Computed values

Crystal & Case & Method & Remark & Result \\
\hline
an extra Mg atom in amorphous TiB2 & relaxed from the largest voids, mean over sites & DFT-r2SCAN & this method missed its lab check; a learned potential made the glass; the glass settled further at some sites; other atoms move most in some hops; an estimate, as the glass settled further at some sites; single hops understate the barrier to diffusion & E_sol at the saddle point of the easiest hop, referenced to bulk Mg 4.32 eV \\
an extra Hf atom in amorphous Cu50Zr50 & relaxed from the largest voids, mean over sites & PBEsol on r2SCAN geometries & not checked against measurements; a learned potential made the glass; other atoms move most in some hops & E_sol at the saddle point of the easiest hop, referenced to bulk Hf 1.74 eV \\
Sb interstitial in a-Ru80P20 & geometry-optimized from the largest cavities, site average & PBEsol on r2SCAN geometries & not checked against measurements; a learned potential made the glass; other atoms move most in some hops & E_sol at the saddle point of the easiest hop, referenced to bulk Sb 2.46 eV \\
K interstitial in a-TiN & geometry-optimized from the largest cavities, site average & DFT-r2SCAN & this method missed its lab check; a learned potential made the glass; the glass settled further at some sites; an estimate, as the glass settled further at some sites; single hops understate the barrier to diffusion & E_sol at the saddle point of the easiest hop, referenced to bulk K 5.05 eV \\
Ti interstitial in a-TaN & geometry-optimized from the largest cavities, site average & PBEsol on r2SCAN geometries & the same calculation in r2SCAN missed its lab check; a learned potential made the glass; an estimate, as the glass settled further at some sites; single hops understate the barrier to diffusion & E_sol at the saddle point of the easiest hop, referenced to bulk Ti 0.24 eV \\
Ti interstitial in a-Ta50C25N25 & geometry-optimized from the largest cavities, site average & RPBE on r2SCAN geometries & the same calculation in r2SCAN missed its lab check; a learned potential made the glass; a lower path may be missing; the glass settled further at some sites; an estimate, as the glass settled further at some sites; single hops understate the barrier to diffusion & E_sol at the saddle point of the easiest hop, referenced to bulk Ti 0.89 eV \\
Ga interstitial in a-Ru72B28 & geometry-optimized from the largest cavities, site average & DFT-r2SCAN & not checked against measurements; a learned potential made the glass; other atoms move most in some hops & E_sol at the saddle point of the easiest hop, referenced to bulk Ga 1.74 eV \\
Al interstitial in a-TiB2 & geometry-optimized from the largest cavities, site average & RPBE on r2SCAN geometries & the same calculation in r2SCAN missed its lab check; a learned potential made the glass; the glass settled further at some sites; an estimate, as the glass settled further at some sites; other atoms move most in some hops; single hops understate the barrier to diffusion & E_sol at the saddle point of the easiest hop, referenced to bulk Al 2.21 eV \\
an extra Bi atom in amorphous W39Si23N38 & relaxed from the largest voids, mean over sites & DFT-r2SCAN & this method missed its lab check; a learned potential made the glass; an estimate, as the glass settled further at some sites; the glass settled further at some sites; single hops understate the barrier to diffusion & E_sol at the saddle point of the easiest hop, referenced to bulk Bi 4.21 eV \\